Calculated properties

Formula  Space group  Theory  Remark  net magnetization [μB/atom]
C15 TaV2  Fd-3m  r²SCAN+rVV10  -  0.0
HoCrO4Br  C2/m  r²SCAN+U  4f moments left out  0.0
Bi$_{2}$Ge$_{3}$O$_{9}$  P6$_{3}$/m, no. 176  DFT-HSE06  -  0.0
Mn$_{2}$DyO$_{6}$  P$\bar{3}$1m, no. 162  DFT-r2SCAN  4f moments left out  0.6
SrTe$_{2}$  I4/mcm, no. 140  r²SCAN+rVV10  -  0.0
Sn4As3  R-3m  r²SCAN+rVV10  -  0.0
Ga$_{4}$GeSb$_{2}$Te  I$\bar{4}$, no. 82  DFT-r2SCAN  -  0.0
VAl$_{3}$O$_{6}$  R3, no. 146  r²SCAN+U  -  0.0